Simulation summary

* Ag2ZnSiSe4 (I-4), (110) surface: r2SCAN+rVV10 surface energy per unit area 0.60 J m⁻²
* CsPa$_{3}$O$_{2}$N$_{4}$ (P$\bar{3}$m1, no. 164): r2SCAN shear modulus of elasticity 52 GPa, elastic modulus (E) 137 GPa
* Hf2Zr2Hg2C3 (P-3m1), (01-13) surface, slab: large: the study of adsorption in BEEF-vdW (on RPBE's structures) standard deviation of the oxygen adsorption energy over the BEEF-vdW ensemble 0.33 eV
* RbInW$_{2}$O$_{8}$ (C2/c, no. 15): r2SCAN heat of formation -2.25 eV atom⁻¹
* Zr3Ta2Ga3C (P63/mcm): r2SCAN shear modulus of elasticity 105 GPa, elastic modulus (E) 258 GPa
* EuPt2Si2 (I4/mmm): r2SCAN net spin moment 0.00 μB/atom
* TlZrF$_{7}$ (P2$_{1}$/c, no. 14): PBEsol theoretical lowest direct bandgap 3.35 eV
* Ta$_{2}$NbN$_{3}$ (P$\bar{6}$2m, no. 189): r2SCAN D$_{calc}$ 12.09 g/cc, decomposition energy (negative if stable) -7 meV/atom, atomization energy per atom 7.48 eV atom⁻¹, electronic density of states at the Fermi level N(E$_{F}$) 0.10 per eV per atom